formula & symmetry & functional & result \\
\hline
Eu2TbPuO6 & C2/m & r2SCAN & formation energy -3.41 eV per atom \\
Zr4O & R-3 & r2SCAN & electrons per atom (filled shells, Zr 4d) 2.9; band centre from the Fermi level (filled shells, Zr 4d) -1.56 eV; electrons per atom (filled shells, O 2p) 4.8; band centre from the Fermi level (filled shells, O 2p) -7.06 eV \\
Rh2SnBi & Pmc21 & r2SCAN & states at Fermi level with spin-orbit coupling 0.22 per eV per atom \\
Fe2Al & I41/amd & r2SCAN & log moment slope with log volume 0.74; hydrostatic bulk modulus 147 GPa \\